Computed values

- CuTlS (Pnma): r²SCAN+rVV10 ρ_calc 7.36 g/cc, formation energy ΔEcp relative to the most competing phases 43 meV/atom, cohesive energy 3.50 eV atom⁻¹
- PtFe3B (Pm-3m): r²SCAN ρ_calc 10.41 g/cc, formation energy ΔEcp relative to the most competing phases 325 meV/atom, cohesive energy 5.13 eV atom⁻¹, density of states at the Fermi level 0.68 per eV per atom
- tetragonal CrB (I4_1/amd): r²SCAN ρ_calc 6.33 g/cc, formation energy ΔEcp relative to the most competing phases -66 meV/atom, cohesive energy 5.26 eV atom⁻¹, density of states at the Fermi level 0.47 per eV per atom [measured: density = 6.14 g/cm³ (tetragonal)]
- MnCsSe2 (I-4m2): r²SCAN+rVV10 ρ_calc 4.84 g/cc, formation energy ΔEcp relative to the most competing phases 149 meV/atom, cohesive energy 3.40 eV atom⁻¹, density of states at the Fermi level 0.46 per eV per atom
- BaTl2Cl4 (I4/mmm): GGA-PBEsol ρ_calc 5.59 g/cc
- Cu2ThSe3 (C2/m): r²SCAN+rVV10 ρ_calc 7.85 g/cc, cohesive energy 4.86 eV atom⁻¹
- FeSc6Sb2 (P-62m): r²SCAN ρ_calc 4.73 g/cc, formation energy ΔEcp relative to the most competing phases 19 meV/atom, cohesive energy 4.38 eV atom⁻¹, density of states at the Fermi level 0.65 per eV per atom
- NaTaO3 (Fd-3m): r²SCAN+rVV10 ρ_calc 5.99 g/cc, formation energy ΔEcp relative to the most competing phases 125 meV/atom, cohesive energy 6.41 eV atom⁻¹ [measured: NaTaO3 (perovskite type, Pnma): density = 7.119 g/cm³ (X-ray cell volume)]
- Au2KRb (I4_1/amd): GGA-PBE ρ_calc 5.06 g/cc, formation energy ΔEcp relative to the most competing phases 34 meV/atom, cohesive energy 2.18 eV atom⁻¹
- Al2W7 (P-3m1): r²SCAN ρ_calc 15.82 g/cc, formation energy ΔEcp relative to the most competing phases 126 meV/atom, cohesive energy 6.94 eV atom⁻¹, density of states at the Fermi level 0.65 per eV per atom
- Li3Ni4P4 (I4/mmm): r²SCAN ρ_calc 4.40 g/cc, formation energy ΔEcp relative to the most competing phases 32 meV/atom, cohesive energy 4.01 eV atom⁻¹, density of states at the Fermi level 0.54 per eV per atom
- CuRbCl3 (C2/c): r²SCAN ρ_calc 3.27 g/cc, formation energy ΔEcp relative to the most competing phases -7 meV/atom, cohesive energy 3.08 eV atom⁻¹